## BaAu3Si (space group R3m)
r2SCAN+D4 results
density of states within about 0.2 eV of the Fermi level: 0.296 states/eV per atom

## NbNiPt (space group C2/c), +4.5% equibiaxial strain in (001)
GGA-PBEsol results
density of states within about 0.2 eV of the Fermi level: 0.717 states/eV per atom
energy relative to the unstrained cell: 73.33 meV/atom
mean in-plane stress, positive in tension: 16.57 GPa

## BaCa2MgO (space group P4/mmm), lattice fixed to that of BaSr2MgO
LDA results
density of states within about 0.2 eV of the Fermi level: 0.637 states/eV per atom

## ZrIn3 (space group I4/mmm), +2.4% equibiaxial strain in (001)
r²SCAN results
density of states within about 0.2 eV of the Fermi level: 0.393 states/eV per atom
mean Fermi velocity: 5.997 10⁵ m/s
energy relative to the unstrained cell: 14.59 meV/atom
mean in-plane stress, positive in tension: 4.000 GPa

## Y2IrIn (space group P4/mmm)
r²SCAN results
density of states within about 0.2 eV of the Fermi level: 0.537 states/eV per atom
Drude plasma energy (mean over directions): 4.470 eV
Drude plasma energy (in the basal plane): 4.881 eV
Drude plasma energy (along c): 3.507 eV
resistivity times mean free path, ρλ (mean over directions): 16.33 10⁻¹⁶ Ω m²
resistivity times mean free path, ρλ (in the basal plane): 14.07 10⁻¹⁶ Ω m²

## Zn2In (space group Cmcm)
HSE06 results
density of states within about 0.2 eV of the Fermi level: 0.284 states/eV per atom

## MoPt4 (space group I4/m), +0.5% equibiaxial strain in (001)
WC results
density of states within about 0.2 eV of the Fermi level: 0.928 states/eV per atom

## W2GaC (space group R3m), -1.2% equibiaxial strain in (0001)
GGA-PBEsol results
density of states within about 0.2 eV of the Fermi level: 0.612 states/eV per atom
mean Fermi velocity: 4.086 10⁵ m/s
energy relative to the unstrained cell: 2.282 meV/atom
mean in-plane stress, positive in tension: -1.838 GPa

## GdFe2Si2 (space group I4/mmm)
TM results
density of states within about 0.2 eV of the Fermi level: 0.907 states/eV per atom
spin polarisation near the Fermi level: 5.36 %
largest spin moment on one atom: 6.802 μB

## Ag2CuSbS4 (space group I-42m)
GGA-PBEsol results
density of states within about 0.2 eV of the Fermi level: 0.167 states/eV per atom
shear modulus (Hill average): 18.34 GPa
Young's modulus (Hill average): 50.51 GPa
elastic constant C11: 79.35 GPa
elastic constant C12: 58.40 GPa
elastic constant C13: 62.94 GPa

## Ta4WRe (space group P4/mmm)
LDA results
density of states within about 0.2 eV of the Fermi level: 0.643 states/eV per atom

## Zr2Nb2Pd (space group I4/mmm)
HSE06 results
density of states within about 0.2 eV of the Fermi level: 0.794 states/eV per atom

## WPdNi2 (space group I-4m2)
GGA-PBEsol results
density of states within about 0.2 eV of the Fermi level: 0.641 states/eV per atom
mean Fermi velocity: 3.370 10⁵ m/s
shear modulus (Hill average): 103.4 GPa
Young's modulus (Hill average): 275.0 GPa
elastic constant C11: 342.8 GPa
elastic constant C12: 258.9 GPa

## TiZr3 (space group Pm-3m)
vdW-DF3-opt1 results
density of states within about 0.2 eV of the Fermi level: 1.538 states/eV per atom
mean Fermi velocity: 4.034 10⁵ m/s

## V3CuN (space group Pm-3m)
PBEsol+SOC results
density of states within about 0.2 eV of the Fermi level: 1.047 states/eV per atom

## NbNi2 (space group Immm), +2.4% equibiaxial strain in (001)
MS1 results
density of states within about 0.2 eV of the Fermi level: 0.694 states/eV per atom
mean Fermi velocity: 3.644 10⁵ m/s
energy relative to the unstrained cell: 15.54 meV/atom
mean in-plane stress, positive in tension: 8.143 GPa

## IrPdIn (space group C2/m)
LDA results
density of states within about 0.2 eV of the Fermi level: 0.797 states/eV per atom

## TaW2Ti2 (space group I4/mmm), lattice fixed to that of TaW2Mo2
r²SCAN results
density of states within about 0.2 eV of the Fermi level: 1.234 states/eV per atom
Drude plasma energy (mean over directions): 5.603 eV
Drude plasma energy (in the basal plane): 6.196 eV
Drude plasma energy (along c): 4.173 eV
resistivity times mean free path, ρλ (mean over directions): 6.569 10⁻¹⁶ Ω m²
resistivity times mean free path, ρλ (in the basal plane): 5.378 10⁻¹⁶ Ω m²

## Ti2TaSn (space group Ama2)
GGA-PBEsol results
density of states within about 0.2 eV of the Fermi level: 1.486 states/eV per atom
shear modulus (Hill average): 37.19 GPa
Young's modulus (Hill average): 102.6 GPa
Poisson's ratio (Hill average): 0.380
longitudinal speed of sound in a polycrystal: 4.538 km/s
transverse speed of sound in a polycrystal: 1.999 km/s

## FeCo3Pt2 (space group P2/m)
r²SCAN results
density of states within about 0.2 eV of the Fermi level: 0.729 states/eV per atom
spin polarisation near the Fermi level: -66.02 %
largest spin moment on one atom: 3.075 μB

## SrPbCu2As2 (space group P-3m1), lattice fixed to that of SrBaCu2As2
r²SCAN results
density of states within about 0.2 eV of the Fermi level: 0.195 states/eV per atom

## ordered YTe0.5Se0.5 (space group R3m), under uniaxial strain of -1.5% in the [11-20] direction
r²SCAN results
density of states within about 0.2 eV of the Fermi level: 0.181 states/eV per atom
energy relative to the unstrained cell: 1.699 meV/atom
uniaxial stress, positive in tension: -1.362 GPa

## ZrAu (space group Cmcm), lattice fixed to that of ZrRh
LDA results
density of states within about 0.2 eV of the Fermi level: 0.983 states/eV per atom
mean Fermi velocity: 2.666 10⁵ m/s

## CoIrAg (space group I4mm), on the lattice of CoNiAg
HSE06 results
density of states within about 0.2 eV of the Fermi level: 0.353 states/eV per atom
spin polarisation near the Fermi level: -22.82 %
largest spin moment on one atom: 2.272 μB